DFT results

When ScKS2 (R-3m) is calculated with r2SCAN (remark: without LO-TO splitting), the top zone-centre optical mode is 335 cm-1.
We ran r2SCAN+rVV10 on Zr2CN4 (P-3m1) (remark: without LO-TO splitting) and found that its top zone-centre optical mode is 2106 cm-1.